Calculated properties

According to HISS+SOC, La2Ni3Ge [P-6m2, no. 187] (+1% biaxial strain parallel to (0001), zero out-of-plane strain) has a calculated band-gap energy of 0.0 eV. According to HSE06 hybrid DFT, Cs3KAu2AsP [Pm] (+2% biaxial strain in the (001) plane, other dimensions held) has a calculated band-gap energy of 1.5 eV. According to HSE06 hybrid DFT, CdHg2S3 [Imm2, no. 44] has a calculated band-gap energy of 0.9 eV. According to QSGW, ZnHfN2 [I-42d, no. 122] ((001) biaxial strain, ε = +1.6%) has a calculated band-gap energy of 3.8 eV. At the DFT (PBEsol) level, Hf2TiIr9 [P-3m1] shows a calculated band-gap energy of 0.0 eV. According to PBEsol+D3(BJ), InAl2P2As [I-4m2] (on the lattice of GaAl2P2As) has a calculated band-gap energy of 1.2 eV. At the HISS level, ZrTi3S7Se [P3m1] (on the lattice of ZrSn3S7Se) shows a calculated band-gap energy of 1.2 eV. According to PBEsol+SOC, ZrCo3B [Pm-3m, no. 221] (in the ZrRh3B lattice) has a calculated band-gap energy of 0.0 eV. According to HSEsol, Y6Al2C [Fm-3m, no. 225] (in the Y6Al2O lattice) has a calculated band-gap energy of 0.0 eV. According to r2SCAN meta-GGA, Ag2B [P63/mmc, no. 194] has a calculated band-gap energy of 0.0 eV. According to HSE03, Sn2Ge7Si [P1, no. 1] has a calculated band-gap energy of 0.5 eV. At the r2SCAN meta-GGA level, CdInGaSe2Te2 [C2, no. 5] (+2.4% axial strain in the [001] direction) shows a calculated band-gap energy of 1.4 eV.